{"compound": "gaseous MoH(O)Cl2", "method": "ωB97X-D3(BJ)", "dipole moment [D]": 0.40}
{"compound": "amorphous In-Ga-Zn-O (In:Ga:Zn = 1:3:6)", "system": "Ga atom (neighbours O at 1.84, 1.90 and 1.91 Å; H at 1.56 Å; nearest metal Zn at 2.91 Å; 1.56 Å from the defect) at an O vacancy holding one H (charge +1; as H on metal; the missing O was bonded to 1 In, 1 Ga and 1 Zn; nearest metals Ga at 2.0 Å, Zn at 2.3 Å, In at 2.7 Å, Zn at 3.3 Å and Zn at 3.5 Å)", "method": "r2SCAN ΔSCF", "remark": "not checked against measurements; a learned potential made the glass; includes a lasting rearrangement of the glass; without the cell's charged background, about 0.2 eV higher per unit of positive charge", "core-level Ga 2p binding-energy shift (relative to its element's mean in the defect-free film) [eV]": 0.21}